We ran RPBE on NbP (I41md) (NbAs-type structure, in tension along [001], other stresses relaxed) and found that its true stress at 15% tensile strain is 22.0 GPa, its true stress at 17.5% tensile strain is 24.6 GPa, its true stress at 20% tensile strain is 26.9 GPa, its true stress at 22.5% tensile strain is 28.9 GPa, its true stress at 25% tensile strain is 30.6 GPa and its true stress at 27.5% tensile strain is 31.7 GPa.
When ruthenium monosilicide (#221) (constant hydrostatic P = 4 GPa, tension ∥ [100], other σ_ij relaxed, σ and ε referenced to the state under P alone) is calculated with RPBE (remark: past the first instability in r2SCAN), the true stress at 8.8% tensile strain is 26.3 GPa, the true stress at 10% tensile strain is 26.6 GPa and the true stress at 12.5% tensile strain is 25.8 GPa.
When rhodium aluminide (#221) (tensile axis ∥ [100], all other σ_ij = 0) is calculated with DFT (r2SCAN) (remark: past the first instability in r2SCAN), the true stress at 42.5% tensile strain is 40.5 GPa, the true stress at 45% tensile strain is 41.9 GPa, the true stress at 47.5% tensile strain is 43.1 GPa, the true stress at 50% tensile strain is 44.0 GPa, the true stress at 52.5% tensile strain is 44.5 GPa and the true stress at 55% tensile strain is 44.8 GPa.
When cobalt monoaluminide (#221) (constant hydrostatic P = 4 GPa, tension ∥ [100], other σ_ij relaxed, σ and ε referenced to the state under P alone) is calculated with DFT (r2SCAN) (remark: run without spin, though a magnetic state lies lower at the highest stress; past the first instability in r2SCAN), the true stress at 42.5% tensile strain is 42.1 GPa, the true stress at 45% tensile strain is 44.5 GPa, the true stress at 47.5% tensile strain is 46.5 GPa, the true stress at 50% tensile strain is 48.3 GPa, the true stress at 52.5% tensile strain is 49.9 GPa and the true stress at 55% tensile strain is 51.0 GPa.
When P (Cmce) (black-phosphorus-type structure, axes a < c < b, in tension along [100], other stresses relaxed) is calculated with r2SCAN+rVV10, the true stress at 15% tensile strain is 14.8 GPa, the true stress at 17.5% tensile strain is 16.7 GPa and the true stress at 20% tensile strain is 18.4 GPa.
When magnesium aluminium oxide (#227) (spinel, uniaxial-stress tension along [110]) is calculated with RPBE (remark: past the first instability in r2SCAN), the true stress at 32.5% tensile strain is 26.2 GPa, the true stress at 35% tensile strain is 26.2 GPa, the true stress at 37.5% tensile strain is 25.9 GPa and the true stress at 40% tensile strain is 25.4 GPa.
When beryllium selenide (#216) (tensile axis ∥ [110], all other σ_ij = 0) is calculated with RPBE, the true stress at 15% tensile strain is 12.2 GPa, the true stress at 17.5% tensile strain is 13.1 GPa, the true stress at 20% tensile strain is 13.6 GPa, the true stress at 22.5% tensile strain is 14.0 GPa, the true stress at 25% tensile strain is 14.1 GPa and the true stress at 27.5% tensile strain is 14.0 GPa.
We ran RPBE on niobium disilicide (#180) (C40 phase, under uniaxial tensile stress along [0001]) (remark: past the first instability in r2SCAN) and found that its true stress at 17.5% tensile strain is 33.1 GPa, its true stress at 20% tensile strain is 33.3 GPa and its true stress at 22.5% tensile strain is 32.3 GPa.
We ran DFT-PBEsol on an ordered alloy with B substituting for 1 of 8 In atoms in indium monophosphide (#216) (In₇BP₈ (F-43m), uncharged cell, stretched in the [111] direction with all other strains free to relax) (remark: the structure may change to another form before the highest stress) and found that its true stress at 6.9% tensile strain is 4.35 GPa, its true stress at 9.4% tensile strain is 5.64 GPa, its true stress at 11.9% tensile strain is 7.14 GPa, its true stress at 14.4% tensile strain is 8.46 GPa, its true stress at 16.9% tensile strain is 9.56 GPa and its true stress at 19.4% tensile strain is 10.4 GPa.
We ran DFT (r2SCAN) on Y2O3 (Ia-3) (bixbyite-type structure, in tension along [110], other stresses relaxed) and found that its true stress at 15% tensile strain is 18.8 GPa, its true stress at 17.5% tensile strain is 19.0 GPa and its true stress at 20% tensile strain is 18.3 GPa.
When nickel trialuminide (#62) (D0_11 (Fe3C-type), axes ordered c < a < b, [010] tensile loading, lateral stresses relaxed to zero) is calculated with DFT-PBEsol (remark: past the first instability in r2SCAN), the true stress at 12.5% tensile strain is 13.7 GPa, the true stress at 13.8% tensile strain is 13.9 GPa, the true stress at 14.4% tensile strain is 13.6 GPa and the true stress at 15% tensile strain is 12.8 GPa.
When ZnO (P63mc) (wurtzite structure, under a constant hydrostatic pressure of 4 GPa, in tension along [2-1-10], other stresses relaxed, stress and strain counted from the hydrostatic state) is calculated with RPBE, the true stress at 1% tensile strain is 1.11 GPa, the true stress at 2.5% tensile strain is 2.73 GPa, the true stress at 5% tensile strain is 5.30 GPa, the true stress at 7.5% tensile strain is 7.75 GPa, the true stress at 10% tensile strain is 10.1 GPa and the true stress at 12.5% tensile strain is 12.2 GPa.